DFT results

A free-standing 2D crystal of rhombohedral MgS2C2O6F6 (space group R-3) (1 layer) was studied in r2SCAN+D3(BJ), where its me* equals 0.73 m0.

Within r2SCAN+rVV10, monoclinic Ca2CrNbO6 (space group P2_1/c) (remark: not the ground state) is found to have a me* of 0.75 m0.

Within HSE06, monoclinic Al4Se3STe2 (space group Cm) is found to have a me* of 0.40 m0.

orthorhombic CaMgSe2 (space group Amm2) was studied in BLYP, where its me* equals 0.27 m0.

Within PBEsol, trigonal BaSr4Ta4O15 (space group P3m1) is found to have a me* of 0.78 m0.

Within r2SCAN, LaCrCl5F (space group I4mm) (remark: doubtful) is found to have a me* of 1.04 m0.

Within HISS, Ca3SO5 (space group Imm2) is found to have a me* of 0.56 m0.

Ge2SeTe (space group Pmc21) was studied in OFR2, where its me* equals 0.23 m0.

Within PBEsol, RaBe2P2 (space group I4/mmm) (remark: doubtful: the gap is so narrow that the bands may be inverted) is found to have a me* of 0.35 m0.

Within HISS, a sheet of Au2BrI (space group P42cm) (4 layers) is found to have a me* of 0.93 m0.

Within mBEEF, orthorhombic MgPb4S4Se (space group Imm2) is found to have a me* of 0.26 m0.

CaAgAuSiS4 (space group C2) was studied in mBJ, where its me* equals 0.40 m0.

Within PBEsol, trigonal CsZnInCl6 (space group P312) is found to have a me* of 0.70 m0.

A sheet of CaSn2S5 (space group Pmmn) (1 layer) was studied in HSE06+D3(BJ), where its me* equals 0.31 m0.

Within WC, tetragonal Al2SiSe (space group I-42d) is found to have a me* of 0.36 m0.

Within rVV10, a sheet of WMoSe2Te2 (space group Cm) (1 layer) is found to have a me* of 0.50 m0.